First-principles data

Compound, Case, Method, Remark, Result
the reaction cyclo[CH(O)CHCH2CH2CHCH]* → chd* + O* on Rh(211), "chd: 1,3-cyclohexadiene", harmonic transition-state theory on rev-vdW-DF2, this method missed its lab check on barriers, "log10 of the forward rate constant in s⁻¹ (200 °C) 8.4; log10 of the forward rate constant in s⁻¹ (300 °C) 9.2; log10 of the forward rate constant in s⁻¹ (400 °C) 9.8; log10 of the backward rate constant in s⁻¹ (300 °C, per site at unit coverages) -4.0"
dissociation of adsorbed Mo(CH2CHCCH2) into Mo* and CH2CHCCH2* on Mo(110), -, harmonic transition-state theory on optB88-vdW//rev-vdW-DF2, the same calculation in rev-vdW-DF2 missed its lab check on barriers; a bond is so stretched that an adsorbate may be little more than its pieces, log10 of the forward rate constant in s⁻¹ (200 °C) 9.9; log10 of the forward rate constant in s⁻¹ (300 °C) 10.3; log10 of the forward rate constant in s⁻¹ (400 °C) 10.6
surface reaction H2O* + F* ⟶ HF* + OH* on the Ru(0001) slab, -, harmonic transition-state theory on r²SCAN+rVV10//rev-vdW-DF2, the same calculation in rev-vdW-DF2 missed its lab check on barriers; a lower minimum lies just before the saddle, "log10 of the forward rate constant in s⁻¹ (200 °C, per site at unit coverages) 9.7; log10 of the forward rate constant in s⁻¹ (300 °C, per site at unit coverages) 10.2; log10 of the forward rate constant in s⁻¹ (400 °C, per site at unit coverages) 10.6"
AlH(CH3)2* + TaF5* → AlH(CH3)2F* + TaF4* on Al3Ta(110) (Al termination), -, harmonic transition-state theory on optB88-vdW//rev-vdW-DF2, the same calculation in rev-vdW-DF2 missed its lab check on barriers, "log10 of the forward rate constant in s⁻¹ (200 °C, per site at unit coverages) 7.8; log10 of the forward rate constant in s⁻¹ (300 °C, per site at unit coverages) 8.8; log10 of the forward rate constant in s⁻¹ (400 °C, per site at unit coverages) 9.6; log10 of the backward rate constant in s⁻¹ (300 °C, per site at unit coverages) 2.7"
CH3CHC* → CH2CHC* + H* on the Si-terminated (10-11) surface of hexagonal MoSi2, -, harmonic transition-state theory on r²SCAN+rVV10//rev-vdW-DF2, the same calculation in rev-vdW-DF2 missed its lab check on barriers; the surface itself rearranges, "log10 of the forward rate constant in s⁻¹ (200 °C) -1.2; log10 of the forward rate constant in s⁻¹ (300 °C) 1.3; log10 of the forward rate constant in s⁻¹ (400 °C) 3.0; log10 of the backward rate constant in s⁻¹ (300 °C, per site at unit coverages) 1.0"
the reaction CHCHCHCHC(CH)O* → CHCHCHCHC(C)O* + H* on Ir(211), -, harmonic transition-state theory on optB88-vdW//rev-vdW-DF2, the same calculation in rev-vdW-DF2 missed its lab check on barriers, "log10 of the forward rate constant in s⁻¹ (200 °C) 2.8; log10 of the forward rate constant in s⁻¹ (300 °C) 4.7; log10 of the forward rate constant in s⁻¹ (400 °C) 6.0; log10 of the backward rate constant in s⁻¹ (300 °C, per site at unit coverages) 2.2"
surface reaction SiH3N(C(CH3)(NCH(CH3)2))(CH(CH3)2)(ads) → SiH2N(C(CH3)(NCH(CH3)2))(CH(CH3)2)(ads) + H(ads) on CoSi(100) with Co/Si termination, -, harmonic transition-state theory on r²SCAN+rVV10//rev-vdW-DF2, the same calculation in rev-vdW-DF2 missed its lab check on barriers; it probably has a faster way to split; the slab's lower magnetic state isn't used, "log10 of the forward rate constant in s⁻¹ (200 °C) 7.7; log10 of the forward rate constant in s⁻¹ (300 °C) 8.7; log10 of the forward rate constant in s⁻¹ (400 °C) 9.4; log10 of the backward rate constant in s⁻¹ (300 °C, per site at unit coverages) 7.2; log10 of the reaction probability per collision from the gas (300 °C) 0.0"
Al(C2H5)3* → Al(C2H5)2* + C2H5* on Al-terminated γ-TiAl(110), -, harmonic transition-state theory on rev-vdW-DF2, this method missed its lab check on barriers; it probably has a faster way to split; a reactant or product has no intact minimum, log10 of the forward rate constant in s⁻¹ (200 °C) 12.5; log10 of the forward rate constant in s⁻¹ (300 °C) 12.6; log10 of the forward rate constant in s⁻¹ (400 °C) 12.6; log10 of the reaction probability per collision from the gas (300 °C) 0.0